DFT results

Formula  Space group  System  Functional  Longitudinal modulus, as AMSET was given it [GPa]
Al₂GeS  I4̄2d, no. 122  -  strained cells' stresses (r2SCAN)  120
CuBe₂GaTe₄  I4̄2m, no. 121  -  strained cells' stresses (r2SCAN+rVV10)  105
Mg₂ZnTe₃  Cc, no. 9  -  strained cells' stresses (r2SCAN+rVV10)  64
BiSb₃Se₆  P2₁/m, no. 11  -  strained cells' stresses (r2SCAN+rVV10)  43
Ru2SeS3  R-3  temperature: 600, bands: hse06, carriers: electrons, doping: 19  strained cells' stresses (r2SCAN+rVV10)  341
LaRhTeO₆  P3̄1c, no. 163  temperature: 600, carriers: electrons, doping: 19  strained cells' stresses (r2SCAN+rVV10)  224
CdBe₂Se₃  Fdd2, no. 43  -  strained cells' stresses (r2SCAN+rVV10)  117
KAuSe₂  P4/mbm, no. 127  -  strained cells' stresses (r2SCAN+rVV10)  47
NaSbI4  C2/m  -  strained cells' stresses (r2SCAN+rVV10)  23
Cd₂PI  I4̄2d, no. 122  -  strained cells' stresses (r2SCAN)  51
Li2GeSe3  Cmc21  -  strained cells' stresses (r2SCAN)  49
Cu₂MgSiSe₂S₂  Pmn2₁, no. 31  temperature: 600, bands: hse06, carriers: holes, doping: 19  strained cells' stresses (r2SCAN)  110
AgCuCdSiSe₄  I4̄, no. 82  -  strained cells' stresses (r2SCAN)  88
columbite-type magnesium metavanadate  -  -  strained cells' stresses (r2SCAN)  238
InSb₃Se₆  R3m, no. 160  -  strained cells' stresses (r2SCAN+rVV10)  59
Na₂CdSnS₄  I4̄, no. 82  -  strained cells' stresses (r2SCAN+rVV10)  37